Simulation summary

Al(CH3CH(CH2)CH3)F2 adsorbed on Al-terminated RuAl(100) by optB88-vdW//rev-vdW-DF2 (remark: the same calculation in rev-vdW-DF2 missed its lab check) → adsorption energy (negative if bound) -2.69 eV, formation energy (against Al(s), CH4(g), HF(g) and H2(g)) -3.11 eV
a-HfO₂ with an OH site density of 6.7 sites/nm², tetrakis(dimethylamido)hafnium adsorbed on a full inhibitor layer of acetylacetone (enol) (bound by Hacac + OH* → C5H7O2* + H2O; 3.3 per nm²), 1.19 nm² supercell by r²SCAN+rVV10 (remark: one patch of a glass that a learned potential made) → shortest distance from the molecule's H to an inhibitor's C 2.53 Å, height of the precursor's Hf above the undisturbed layer's top heavy atom 2.4 Å, net Bader charge of the adsorbed molecule -0.01 e
germanium (Ge) [#227], substitutional B on the Ge site at the (111) extrinsic stacking fault, net charge -1 e by r²SCAN (VASP) (remark: not checked against measurements) → segregation energy (on the site nearest the fault plane, negative if bound) 0.024 eV, segregation energy (on the lowest site near the fault, negative if bound) 0.020 eV
quartz (silica) [#154], As incorporated on the Si sublattice, charge 0, spin 1/2, about C2 symmetry, nucleus: Si with 4 O at 1.61 to 1.62 Å, 4.73 Å from the atom with the most spin, mean of 2 alike by DD-PBE0 on HSE06 geometries (remark: this charge is never the stable one; the isotropic part lacks core polarization) → isotropic ²⁹Si hyperfine coupling a 0.43 MHz, axial ²⁹Si hyperfine coupling b (A∥ = a + 2b) -0.14 MHz
nickel monoaluminide (NiAl) [#221], Ga incorporated on the Al sublattice by LAK + defect scattering theory (remark: not checked against measurements) → residual resistivity in the dilute limit 0.093 μΩ cm per at.%
gaseous FeOBr, name: bromooxoiron by ωB97M-V//ωB97X-D3(BJ) (remark: not checked against measurements; the double hybrid and the other functionals disagree) → adiabatic ionization energy 10.29 eV
bare Mo(110), MoO2Cl2 adsorbed on a full inhibitor layer of methoxytrimethylsilane (bound by SiMe3(OMe) → SiC4H11O* + ½ H2; 2.6 per nm²), 1.54 nm² cell by optB88-vdW//r²SCAN+rVV10 (remark: not checked against measurements) → molecular adsorption energy (negative if bound) -4.17 eV
Ca/Hf co-substituted wurtzite AlN with cation-site fractions of 4.17% Ca and 4.17% Hf, 0 GPa, one Al₄₄Ca₂Hf₂N₄₈ quasirandom supercell, lowest of the unconstrained ferroelectric switching paths found, 48 formula units by LDA (remark: not checked against measurements) → switching barrier 80.5 meV per formula unit
gas-phase dissociative ionization e⁻ + Si(allyl)(OMe)3 → Si(allyl)(OMe)2 + OCH3⁺ (rearranged) + 2 e⁻ by PBE0-D3(BJ)//ωB97X-D3(BJ) (remark: not checked against measurements) → thermochemical threshold energy at 0 K 12.06 eV
gaseous AlEt2Cl, name: chlorodiethylaluminium by B2GP-PLYP-D3(BJ)//ωB97X-D3(BJ) → vertical ionization energy 9.38 eV, adiabatic ionization energy 8.74 eV
amorphous InGaZnO4 (cooled at 3 K/ps), Zn atom (bonded to 4 O; 3.44 Å from the defect) at an O vacancy holding two H (charge 0; as two H on metals; the missing O was bonded to 2 In and 1 Zn; nearest metals In at 2.0 Å, In at 2.1 Å, Zn at 2.2 Å, Ga at 2.9 Å and Zn at 3.3 Å) by r²SCAN (remark: not checked against measurements; a learned potential made the glass; with the core hole its sign may differ) → initial-state Zn 1s binding-energy shift (relative to its element's mean in the defect-free film) 0.57 eV, initial-state Zn 1s binding-energy shift (relative to the same atom without the defect) 0.05 eV
gaseous MnH⁺, sextet, cation of: manganese monohydride by ωB97X-D3(BJ) → Mn-H distance 1.611 Å
pristine Ru(0001), tetrakis(ethylmethylamido)hafnium adsorbed on a full inhibitor layer of trimethoxy(propyl)silane (bound by Si(nPr)(OMe)3 → SiC6H15O3* + ½ H2; 1.9 per nm²), less one molecule per cell,, 1.57 nm² supercell by r²SCAN+rVV10 (remark: the inhibitors move aside, over an unknown barrier) → shortest distance from the molecule's Hf to the surface's Ru 2.83 Å, height of the precursor's Hf above the undisturbed layer's top heavy atom -2.8 Å, net Bader charge of the adsorbed molecule 0.00 e
WSSe/WSe₂ bilayer (AbA CaC stacking, top layer ordered S-W-Se from the interface outward), stacking listed bottom to top, anions in uppercase, layers strained to a common in-plane lattice constant by optB86b-vdW (remark: not checked against measurements; sensitive to the choice of valence shells) → energy relative to AbA BcB stacking 6.99 meV per unit cell, interlayer spacing between the facing atomic planes 3.130 Å
amorphous SiOCN containing 11 atomic percent hydrogen (modeled as Si₄₀O₄₀N₁₈C₁₀H₁₄), reaction Si-C + NH3 → Si-NH2 + H-C of one molecule with one Si-C bond, at one 1.98 Å bond picked for a low transition state and for a low product, with the attacked Si bonded to 2 O, 1 N and 1 C, and the leaving C to 2 H and 2 Si at angles of 97°, 109° and 140° to the bond by PBE0-D3(BJ) on r²SCAN+rVV10 geometries (remark: the same calculation in r2SCAN+rVV10 missed its lab check on reaction energies; the glass is a bond-switching model) → reaction energy (from the free gas and the empty glass, negative if favourable) -2.72 eV
180° DW on (101̄0) in wurtzite-type CuI, zigzag polarity inversion boundary (IDB*) by HSE06 on r²SCAN+rVV10 geometries (remark: not checked against measurements; a lower form on the path isn't counted) → wall energy 127.7 mJ/m², barrier for the whole wall to move one step 95.6 mJ/m²
the reaction AlH(CH3)2* + CoCl2* → AlH(CH3)2Cl* + CoCl* on Al/Co-terminated CoAl(110) by harmonic transition-state theory on r²SCAN+rVV10//rev-vdW-DF2 (remark: the same calculation in rev-vdW-DF2 missed its lab check on barriers; the energy of spin polarization is rev-vdW-DF2's; the program warned about an electronic state; close to its periodic image, so may depend on the cell's size; may be too high, as its change with spin is borrowed; only an estimate, as no saddle converged; the slab's lower magnetic state isn't used; further bonds break past the saddle) → log10 of the forward rate constant in s⁻¹ (200 °C, per site at unit coverages) 8.5, log10 of the forward rate constant in s⁻¹ (300 °C, per site at unit coverages) 9.1, log10 of the forward rate constant in s⁻¹ (400 °C, per site at unit coverages) 9.4, log10 of the backward rate constant in s⁻¹ (300 °C, per site at unit coverages) 10.0
[C₂H₅Br]⁻ (loose complex) → H⁻ + CH₃CHBr in the gas phase, parent molecule: bromoethane by ωB97M-V//ωB97X-D3(BJ) (remark: not checked against measurements) → dissociation energy at 0 K 3.90 eV
gaseous TaI4, name: tantalum tetraiodide by ωB97M-V//ωB97X-D3(BJ) (remark: not checked against measurements) → adiabatic ionization energy 6.88 eV, adiabatic electron affinity 2.62 eV
gas-phase ion-pair formation e⁻ + SnHEt → SnH⁻ + C2H5⁺ + e⁻ by PBE0-D3(BJ)//ωB97X-D3(BJ) (remark: not checked against measurements) → thermochemical threshold energy at 0 K 8.99 eV
AlH(CH₃)₂* + TiF₄* ⟶ AlH(CH₃)₂F* + TiF₃* step at the Al-terminated γ-TiAl (110) slab by r²SCAN+rVV10//rev-vdW-DF2 (remark: the same calculation in rev-vdW-DF2 missed its lab check; the slab's lower magnetic state isn't used) → activation barrier from the separately adsorbed reactants 0.92 eV
acetic acid adsorbed on Si(100)-(2×1), with one OH and one H on each dimer, and every OH on the same side of the row, molecularly adsorbed at 0.85 per nm² by RPA+rSE@PBEsol//r²SCAN+rVV10 (remark: not checked against measurements; at best metastable, as a reacted form is lower in r2SCAN+rVV10) → adsorption energy (negative if bound) -0.78 eV
monoclinic ZrO2 [P21/c], vacancy of O next to interstitial H, charge 0, at a 3-fold site of O, C1 symmetry, local vibrational mode: the highest of 2 by PBEsol at r²SCAN's lattice (remark: the H fills the vacancy) → harmonic wavenumber 1342 cm-1
Y3InC [Pm-3m], r2SCAN structure by HSE06 (remark: its Fermi surface is small, so slight doping could change this greatly) → mean Fermi velocity 3.56 ×10⁵ m/s